- SnHgSe$_2$ (Cm), under biaxial strain of -0.5% in the (001) plane: PBE+D3(BJ) elastic strain energy 0.201 meV atom⁻¹, direction-averaged in-plane stress σ$_{ip}$ (positive for tension) -0.254 GPa
- Ga4P3As (P-4m2), -0.8% biaxial strain in the (001) plane: GFN1-xTB (tight binding) (remark: without LO-TO splitting) ω$_{max}$(Γ) 341 cm-1
- HfZr$_2$V$_2$N$_5$ (R$\bar{3}$m), under biaxial strain of +3% in the (11$\bar{2}$0) plane: PET-MAD-S 1.6 (machine-learned potential) volume 11.0 Å³ per atom
- Ga5Sb4Bi (Cm): DFT (PBEsol) volume 29.2 Å³ per atom